First-principles data

r2SCAN+rVV10 gives PmCeO₂I₂ (P4mm, no. 99) an average volume per atom of 25 Å3/atom.
DFT-r2SCAN predicts that cubic Co<sub>6</sub>GeLa<sub>12</sub> (Im-3, no. 204) has a slope of ln(magnetic moment) vs. ln(volume) of 3.26 and a bulk modulus of 38.2 GPa.
DFT-r2SCAN predicts that the 121Sb Mössbauer spectrum of BaPd2Sb2 (P4/nmm) has a mean isomer shift δ with respect to InSb of 0.10 mm/s.
DFT-r2SCAN gives tetragonal B<sub>12</sub>LaMg (P4/mmm, no. 123) a bulk elastic modulus of 167 GPa.
DFT-HSE06 gives hexagonal AuF<sub>2</sub>Rb (P6<sub>3</sub>/mmc, no. 194) a computed minimum vertical gap between the valence and conduction bands of 5.26 eV, a computed band gap including spin-orbit coupling of 4.34 eV and a computed minimum direct band gap with spin-orbit coupling of 4.90 eV.
DFT-r2SCAN predicts that tetragonal Ge<sub>3</sub>Pd<sub>4</sub>SiSr<sub>2</sub> (P-4m2, no. 115) has a bulk elastic modulus of 93 GPa.
DFT-r2SCAN predicts that orthorhombic NiPdSi<sub>2</sub> (Pmc2<sub>1</sub>, no. 26) has an ε<sub>2</sub>^inter(3 eV) of 14 and an ε<sub>2</sub>^inter(5 eV) of 11.
DFT-r2SCAN predicts that V5P3N (P63/mcm) has a bulk elastic modulus of 202 GPa.
r2SCAN+rVV10 gives monoclinic AuF<sub>6</sub>H (C2, no. 5) a computed minimum direct band gap with spin-orbit coupling of 2.03 eV.
DFT-r2SCAN predicts that rhombohedral Fe<sub>3</sub>Hf<sub>2</sub>Mo (R-3m, no. 166) has a resistivity × MFP, worst axis of 22.0 ×10⁻¹⁶ Ω m².
r2SCAN+rVV10 predicts that trigonal AgMnNaTe<sub>2</sub> (P3m1, no. 156) has an E<sub>f</sub> of -0.6 eV per atom.
DFT-r2SCAN gives trigonal BaP<sub>2</sub>S<sub>8</sub>Ti (P-3, no. 147) a Ba 5p orbital occupancy per atom of 6.0, an occupied Ba 5p band centre relative to the VBM of -12.21 eV, a Ti 3d orbital occupancy per atom of 2.6, an occupied Ti 3d band centre relative to the VBM of -2.77 eV, a P 3p orbital occupancy per atom of 2.8 and a S 3p orbital occupancy per atom of 4.6.
DFT-r2SCAN predicts that orthorhombic CoScSn (Pnma, no. 62) has a mean Sc Bader volume of 11.9 Å3, a mean Co Bader volume of 17.2 Å3 and a mean Sn Bader volume of 26.4 Å3.
DFT-r2SCAN gives orthorhombic Ga<sub>3</sub>NiY (Pnma, no. 62) an electric field gradient (EFG) V<sub>zz</sub> at yttrium nuclei of 3.53 ×10²¹ V/m², an EFG asymmetry parameter η at the Y site of 0.94, an electric field gradient (EFG) V<sub>zz</sub> at nickel nuclei of 1.13 ×10²¹ V/m², an EFG asymmetry parameter η at the Ni site of 1, an absolute value of the nuclear quadrupole coupling constant of nickel of 4.41 MHz and a max. NQR freq. (Ni) of 2.55 MHz.
r2SCAN+U gives tetragonal CH<sub>3</sub>CeO<sub>7</sub>S (P4<sub>3</sub>, no. 78) a depth of the other spin channel's band edge below the valence band maximum of 2.12 eV and a CBM offset between the two spin channels of 0.74 eV.
DFT-r2SCAN gives rhombohedral Ba<sub>4</sub>LiTl<sub>3</sub> (R-3m, no. 166) an average volume per atom of 40 Å3/atom.